DFT results

crystal & space group & case & method & remark & result \\
\hline
diamond cubic Si & Fd-3m & Cu on Si's site, charge +1, spin 1, about C3v symmetry, nucleus: Si with 4 Si at 2.35 to 2.39 Å, 3.87 Å from the atom with the most spin, mean of 3 alike & DD-PBE0 on HSE06 geometries & the ground state is unsure & N↑ − N↓ in the atom's Voronoi cell 0.018 electrons \\
4H-CSi & - & Mg at the Si position (Mg$_\text{Si}$), 4H polytype, charge 0, spin 1, on the quasi-cubic site of Si, about Cs symmetry, nucleus: Si with 4 C at 1.86 to 1.90 Å, 1.86 Å from the atom with the most spin & HSE06 & - & N↑ − N↓ in the atom's Voronoi cell 0.003 electrons; atomic s spin population ρ$_{s}$ (PAW sphere) -0.003 electrons; local p-channel spin population (PAW-sphere projection) -0.008 electrons; d-orbital spin population in the atom's PAW sphere 0.010 electrons \\